Calculated properties

When FeCaOSe (Pnma) (at T = 300 K) is calculated with r²SCAN, the median free path of the heat carriers is 41 nm, the thermal-conductivity-weighted median phonon group velocity is 2.3 km s⁻¹ and the median τ_ph (heat carriers) is 15 ps.
When SbOSe (C2) (at 300 K) is calculated with r²SCAN+rVV10, the median free path of the heat carriers is 11 nm, the thermal-conductivity-weighted median phonon group velocity is 1.7 km s⁻¹ and the median τ_ph (heat carriers) is 6.8 ps.
When CaTeO4 (Pbcn) (at 600 K) is calculated with r²SCAN, the median free path of the heat carriers is 24 nm, the thermal-conductivity-weighted median phonon group velocity is 2.6 km s⁻¹ and the median τ_ph (heat carriers) is 7.8 ps.
When Cu2BaF7 (C2/c) (at T = 300 K) is calculated with r²SCAN, the median free path of the heat carriers is 15 nm, the thermal-conductivity-weighted median phonon group velocity is 2.3 km s⁻¹ and the median τ_ph (heat carriers) is 5.7 ps.
We ran r²SCAN+rVV10 on BiYTe3 (P2_1/m) (at T = 300 K) and found that its median free path of the heat carriers is 44 nm, its thermal-conductivity-weighted median phonon group velocity is 1.4 km s⁻¹ and its median τ_ph (heat carriers) is 32 ps.
We ran r²SCAN on ZnZrF6 (R-3) (at 300 K) and found that its median free path of the heat carriers is 7.1 nm, its thermal-conductivity-weighted median phonon group velocity is 2.4 km s⁻¹ and its median τ_ph (heat carriers) is 2.9 ps.
When CrSe2 (R3m) (at 600 K) is calculated with r²SCAN+rVV10, the median free path of the heat carriers is 43 nm, the thermal-conductivity-weighted median phonon group velocity is 2.6 km s⁻¹ and the median τ_ph (heat carriers) is 13 ps.
When TaHfO3N (P2_1) (at T = 600 K) is calculated with r²SCAN, the median free path of the heat carriers is 22 nm, the thermal-conductivity-weighted median phonon group velocity is 3.0 km s⁻¹ and the median τ_ph (heat carriers) is 6.3 ps.